{"formula": "aqueous HF-assisted peracetic acid oxidation of the Si-Si bond of SiH(SiH₃)(OH)-SiH₃, a cluster model for silicon", "case": "multi-step oxidation pathway, 3 extra explicit waters, 1 mol L⁻¹ pre-associated etchant", "xc": "PBE0-D3(BJ)/SMD//B3LYP-D4", "remark": "this method missed its lab check", "Gibbs energy barrier at 25 °C (largest rise from the reactants or any minimum reached first) [kJ/mol]": 71.4, "log10 of the Eyring rate per bond in s⁻¹ (25 °C, 1 mol/L of preassociated etchant)": 0.3}
{"formula": "bare (110)-oriented molybdenum surface", "case": "N atom (in C4H11NSi; bonded to 2 C and Si, and to Mo of the surface) of reacted SiH3(NEt2) (split into C4H11NSi (on Mo) and 2 × H (on Mo)), θ = 0.89 nm⁻²", "xc": "r2SCAN+rVV10", "remark": "other products may be lower", "shortest bond length N-C [Å]": 1.47, "longest bond length N-C [Å]": 1.49, "bond length N-Si [Å]": 1.85, "bond length N-Mo (to the surface) [Å]": 2.30, "height above the adsorbate-free surface's top heavy atom [Å]": 2.3}
{"formula": "cod(ads) + O(ads) → cyclo[CH₂CH₂CHCHCH₂CHCHCH](ads) + OH(ads) on Ir(100)", "case": "cod: 1,5-cyclooctadiene", "xc": "optB88-vdW//rev-vdW-DF2", "remark": "the same calculation in rev-vdW-DF2 missed its lab check", "activation barrier from the separately adsorbed reactants [eV]": 1.01}
{"formula": "C interstitial near the SiO₂/4H-SiC(112̄0) interface", "case": "in amorphous SiO₂, 4.6 Å from interface 2, coordinated by 1 O and 1 Si in charge state +2 and by 1 O and 2 Si in charge state -2", "xc": "HSE", "remark": "one site in one model; one charge is only metastable; not converged with the cell's size; this method missed its lab check", "transition level above valence band of 4H-SiC (-1/-2) [eV]": 3.65, "transition level below conduction band of 4H-SiC (-1/-2) [eV]": -0.52, "transition level above valence band of amorphous SiO2 (-1/-2) [eV]": 5.86, "transition level below conduction band of amorphous SiO2 (-1/-2) [eV]": 1.61}
{"formula": "a shorted capacitor of wurtzite Al0.75Y0.25N (0001) between Hf(0001) electrodes", "case": "8 cation planes thick, ordered alloy with zigzag chains of the rarer cation, hcp Hf strained to fit the film, single domain", "xc": "r2SCAN+rVV10", "remark": "the same calculation in HSE06 missed its lab check; the electrode is strained by up to 5.0%; an interface reacted", "electron barrier (interface that the polarization points away from) [eV]": 0.42, "electron barrier (interface that the polarization points toward) [eV]": 0.96, "hole barrier (interface that the polarization points away from) [eV]": 2.88, "hole barrier (interface that the polarization points toward) [eV]": 2.33}
{"formula": "a-In–Ga–Zn–O with cation ratio In:Ga:Zn = 2:3:1", "case": "In atom (bonded to 6 O at 2.05 to 2.36 Å), quenched, defect-free, sample ID 7", "xc": "LAK on r2SCAN geometries", "remark": "such values missed their lab check, which had only other elements; a learned potential made the glass", "quadrupole coupling C_Q of ¹¹⁵In [MHz]": 279}
{"formula": "(11̄02) face of alpha-phase Al₂O₃, hydroxylated to 4.1 terminally bound and 4.1 bridge-bonded OH per nm²", "case": "surface Al atom (bonded to 5 O, and to C of the adsorbate; 1.4 Å below the adsorbate-free surface's top heavy atom) beside reacted AlMe3 (split into C2H6Al (on Al and O) and CH3 (on Al)), θ = 0.82 nm⁻²", "xc": "HSE06 ΔSCF on r2SCAN+rVV10 geometries", "remark": "its lab check passed, but had no case like this; other products may be lower", "core-level Al 2p3/2 binding-energy shift (relative to the substrate's own line) [eV]": -0.26}
{"formula": "gas-phase dissociation MnCp(C2H4)(CO)2 → MnCp(CO)2 + C2H4", "xc": "ωB97M-V//ωB97X-D3(BJ)", "remark": "not checked against measurements; the double hybrid and the other functionals disagree; a ground state's spin is unsure", "bond dissociation energy at 0 K [eV]": 1.12}
{"formula": "wurtzite ZnO", "sg": "P6₃mc", "case": "complex formed by Zn-site Ag and the Zn vacancy (Ag_Zn–V_Zn), charge -1, atom: Ag with 4 O at 1.93 to 2.37 Å, part of the defect", "xc": "r²SCAN", "Bader charge of Ag (ground state) [e]": 1.02}
{"formula": "anatase TiO2", "sg": "I41/amd", "case": "Y on Ti's site, charge 0, spin 1/2, about C2v symmetry, nucleus: Ti with 6 O at 1.82 to 2.14 Å, 2.14 Å from the atom with the most spin, mean of 2 alike", "xc": "HSE", "remark": "a lower, rearranged state exists", "isotropic ⁴⁷Ti hyperfine coupling a [MHz]": 2.76, "axial ⁴⁷Ti hyperfine coupling b (A∥ = a + 2b) [MHz]": -0.14, "quadrupole coupling eQVzz/h of ⁴⁷Ti [MHz]": 30.8, "field-gradient asymmetry η": 0.52, "net spin on the atom (in its Voronoi cell) [electrons]": -0.019, "net s spin on the atom (in its PAW sphere) [electrons]": -0.001}
{"formula": "gaseous PGMEA", "case": "name: 1-methoxy-2-propyl acetate", "xc": "G0W0@ωB97X-D3(BJ)//ωB97X-D3(BJ)", "remark": "not checked against measurements", "binding energy of occupied level 19 (counted from the highest, with levels of like energy grouped) [eV]": 20.4, "binding energy of occupied level 20 (counted from the highest, with levels of like energy grouped) [eV]": 21.7, "binding energy of occupied level 21 (counted from the highest, with levels of like energy grouped) [eV]": 23.2, "binding energy of occupied level 22 (counted from the highest, with levels of like energy grouped) [eV]": 24.1, "binding energy of occupied level 23 (counted from the highest, with levels of like energy grouped) [eV]": 25.5, "binding energy of occupied level 24 (counted from the highest, with levels of like energy grouped) [eV]": 31.3}
{"formula": "the reactant complex of the gas-phase abstraction Pt(CH3)2(CO)2 + NH2 → Pt(CH2)(CH3)(CO)2 + NH3", "case": "doublet", "xc": "PW6B95-D3(BJ)//ωB97X-D3(BJ)", "remark": "not checked against measurements", "enthalpy at 298 K relative to the separated reactants [kJ/mol]": 0.2}
{"formula": "the gas-phase protolysis MoHF5 + H2 → MoH2F4 + HF", "xc": "ωB97M-V//ωB97X-D3(BJ)", "remark": "this method missed its lab check on transition metals' reaction enthalpies; a species has a lower, rearranged form", "reaction enthalpy at 298 K [kJ/mol]": 35.2, "Gibbs energy of reaction at 100 °C and 1 bar [kJ/mol]": 25.1, "Gibbs energy of reaction at 200 °C and 1 bar [kJ/mol]": 22.5, "Gibbs energy of reaction at 300 °C and 1 bar [kJ/mol]": 20.0, "Gibbs energy of reaction at 400 °C and 1 bar [kJ/mol]": 17.6}
{"formula": "isolated Ta atom on suspended defect-free single-layer 2H-WSe₂, strained 6% biaxially in tension", "xc": "HSE06+rVV10 on r2SCAN+rVV10 geometries", "remark": "not checked against measurements; a trap on the path costs more to leave", "barrier to pass through the sheet from where it lands [eV]": 0.02}
{"formula": "cubic Y₂O₃", "sg": "Ia3̄", "case": "Y-site Sc (Sc_Y), minimum-energy configuration at every charge state", "xc": "HSE", "remark": "the supercell may bias an open shell's anisotropy; it may have changed its form; not checked against measurements", "transition level above the valence band top at +2% biaxial strain in the (001) plane in the most favourable orientation (+1/0) [eV]": 0.382}
{"formula": "cubic HfC", "sg": "Fm3̄m", "case": "migration of the Si interstitial", "xc": "PBEsol on r2SCAN geometries", "remark": "not checked against measurements", "migration barrier (in all three dimensions) [eV]": 2.35, "solution energy at the highest saddle (against bulk Si) [eV]": 7.92}
{"formula": "beta-Ga₂O₃", "sg": "C2/m", "case": "complex formed by O-site C and a Ga interstitial (C_O–Gaᵢ), minimum-energy configuration at every charge state", "xc": "HSE", "remark": "its two charges lie on unlike sites or axes; not checked against measurements", "transition level above valence band (+3/+1) [eV]": 1.98, "pressure coefficient of the transition level's height above the valence band (+3/+1) [meV/GPa]": 1, "pressure coefficient of the transition level's depth below the conduction band (+3/+1) [meV/GPa]": 46}
{"formula": "amorphous Si3N4 with 4.3 NH2 and 4.3 NH per nm²", "case": "band of the bend of NH bonded to two Si (the lower in wavenumber of 2 such; one mode per cell) at the reacting site before the step N-H* + Hf(NMe2)4 → N-Hf(NMe2)3* + HNMe2, 1.2 nm² cell", "xc": "r2SCAN+rVV10", "remark": "not checked against measurements; one small patch, and a learned potential made the glass", "infrared intensity (per cell, field normal to the surface) [km/mol]": 2.3}
{"formula": "protonolysis reaction SiH(CH₃)₃(g) + PH₃(g) → CH₃Si(CH₃)₂PH₂(g) + H₂(g)", "xc": "PBE0-D3(BJ)//ωB97X-D3(BJ)", "reaction enthalpy at 298 K [kJ/mol]": -16.4}
{"formula": "gaseous RhOF2", "case": "name: difluorooxorhodium", "xc": "G0W0@ωB97X-D3(BJ)//ωB97X-D3(BJ)", "remark": "not checked against measurements", "binding energy of occupied level 13 (counted from the highest, with levels of like energy grouped) [eV]": 17.8, "binding energy of occupied level 14 (counted from the highest, with levels of like energy grouped) [eV]": 17.9, "binding energy of occupied level 15 (counted from the highest, with levels of like energy grouped) [eV]": 30.8, "binding energy of occupied level 16 (counted from the highest, with levels of like energy grouped) [eV]": 31.8, "binding energy of occupied level 17 (counted from the highest, with levels of like energy grouped) [eV]": 35.9}
{"formula": "product adduct in the gas-phase ligand-exchange reaction of SiHCl₂CH₃ with Al(CH₃)₃ to give SiHCl(CH₃)₂ and Al(CH₃)₂Cl", "case": "singlet spin state", "xc": "ωB97M-V//ωB97X-D3(BJ)", "remark": "not checked against measurements", "enthalpy at 298 K relative to the separated reactants [kJ/mol]": -125.2}
{"formula": "otherwise H-covered InN(0001)", "case": "reaction NH2* + H* → NH3(g) (recombinative desorption) at two neighbouring top atoms (In-NH2 and In-H), H on three top atoms in four, 1.30 nm² cell", "xc": "RPBE//r2SCAN+rVV10", "remark": "not checked against measurements; a structure isn't fully relaxed; its electronic state is in doubt; the surface rearranged as it relaxed", "reaction energy (to the adsorbed products, before desorption) [eV]": -0.31, "desorption energy of the gaseous product [eV]": 0.84}
{"formula": "SiH₂Cl₂(ad) → SiH₂Cl(ad) + Cl(ad) on Ni-terminated δ-Ni₂Si(100) (axis lengths b < a < c) with Ni precoverage 22.9 nm⁻²", "case": "slab cell with a surface area of 1.05 nm²", "xc": "r2SCAN+rVV10//rev-vdW-DF2", "remark": "the same calculation in rev-vdW-DF2 missed its lab check on clean surfaces' barriers; may include the slab's own magnetism; the path may rise further; only an estimate, as no saddle converged; further bonds break past the saddle", "reverse activation barrier from the separately adsorbed products [eV]": 2.41, "energy of the transition state relative to the gas-phase reactant [eV]": -1.09}
{"formula": "BP:Ge (F-43m, [Ge] = 1.3×10²¹ cm⁻³, 3.12% of the B sublattice)", "case": "neutral dopants in a periodic supercell, undoped r2SCAN lattice parameters, without SOC", "xc": "r²SCAN", "remark": "not checked against measurements", "Fermi level above the conduction band edge (undoped host with as many electrons in rigid bands) [eV]": 0.304, "density of states at the Fermi level (undoped host with as many electrons in rigid bands) [per eV per cm³]": 6.9e+21}